First-principles data

| Compound | Space group | System | Functional | Remark | Result |
|---|---|---|---|---|---|
| PtTe2 | - | sheet, +2.25% uniaxial strain along a shortest lattice vector, other dimensions held | DFT (PBEsol) | - | hole effective mass mh* harmonically averaged over directions 0.465 mₑ; energy difference ΔE with respect to the unstrained lattice 4.793 meV/atom; 2D uniaxial stress σ (positive in tension) 1.514 N/m |
| trigonal AuCuCl2 | P3m1, trigonal | - | WC | doubtful | hole effective mass mh* harmonically averaged over directions 0.610 mₑ |
| monoclinic LiCu4BiO4 | C2, monoclinic | under biaxial strain of -0.5% in the (001) plane | DFT (PBEsol) | - | hole effective mass mh* harmonically averaged over directions 1.529 mₑ; energy difference ΔE with respect to the unstrained lattice 0.216 meV/atom; average in-plane stress (tensile positive) -0.314 GPa |
| monoclinic MgCdZn2Te4 | Cm, monoclinic | - | PBE+D3(BJ) | - | hole effective mass mh* harmonically averaged over directions 0.229 mₑ |